Simulation summary

CuCrSnTe4 (Imma) | HSE06 | calculated band gap: 0.00 eV
NaCa2LaS4 (P2/m) | HSE06 | calculated band gap: 2.55 eV
Cr2TaSe6 (C2/m) | HSE06 | calculated band gap: 0.00 eV
CaNb2S4 (Pbcm) | r²SCAN | calculated band gap: 0.76 eV
C28H26Si2 (P-1) | HSE06 | calculated band gap: 1.45 eV
BaBeNpS4 (P2_1/m) | HSE06 | calculated band gap: 1.35 eV
C12H12Cl3NO2 (P-1) | r²SCAN+rVV10 | calculated band gap: 1.05 eV
Cs3CaF7 (Cm) | r²SCAN | calculated band gap: 1.14 eV
RbTl2In3Br6 (C2/m) | HSE06 | calculated band gap: 2.54 eV
Cs2RbAu3Bi2 (R-3m) | r²SCAN+rVV10 | calculated band gap: 1.27 eV
PuTa4S8 (C2/m) | HSE06 | calculated band gap: 0.00 eV
BaPt2ZnSn (I-4m2) | HSE06 | calculated band gap: 0.00 eV
Sc3PSe2 (Immm) | HSE06 | calculated band gap: 0.00 eV
LiTlOsCl6 (P-31c) | HSE06 | calculated band gap: 1.60 eV
cubic K3Bi | r²SCAN+rVV10 | calculated band gap: 0.79 eV
AgInS2 (P3m1) | HSE06 | calculated band gap: 0.00 eV [measured: AgInS2 (chalcopyrite, I-42d): band gap 1.9 eV (298 K, low-temperature form)]
LiOH (P4/nmm) | HSE06 | calculated band gap: 6.15 eV
Ba2AgBi2 (C2/m) | r²SCAN+rVV10 | calculated band gap: 0.00 eV
NdAuGe (P6_3mc) | HSE06 (remark: 4f levels left out) | calculated band gap: 0.00 eV
K3LiU2S6 (C2/m) | HSE06 | calculated band gap: 2.39 eV
Sc6Pd5Sn (Cmmm) | r²SCAN | calculated band gap: 0.00 eV
TiFe2P2 (P-3m1) | HSE06 | calculated band gap: 0.00 eV
CaY2Zr3N6 (C2/m) | HSE06 | calculated band gap: 0.00 eV
C18H14FNO3S (P-1) | HSE06 | calculated band gap: 4.21 eV